First-principles data

formula  symmetry  case  functional  remark  hole mass (harmonic mean over directions) [m_e]
ordered GeS0.125Se0.875  Cm  +2.4% biaxial strain in the (001) plane  DFT (LDA)  doubtful  0.456
Pb2HfTiO6  Pmm2  -  DFT-PBEsol  doubtful  0.509